Computed values

1. PdPt7Zn3 [Cm, no. 8]: r²SCAN E_form -0.3 eV per atom